monoclinic HfO2 (P21/c), Ba on Hf's site next to Ti on Hf's site, charge -2, atom: Ba with 8 O at 2.38 to 3.26 Å, part of the defect
functional: DFT-r2SCAN
ground-state q_Bader(Ba): 1.57 e